Computed values

stishovite (SiO$_{2}$) [P4$_{2}$/mnm, #136], (001) face, 9.4 Å slab
functional: MACE-MPA-0 (machine-learned potential)
surface energy per unit area: 2.63 J m-2
lab value: SiO2 (amorphous): mean surface energy 0.259 J/m² (296 K, surface enthalpy, dried precipitated silica gel, heat of solution calorimetry)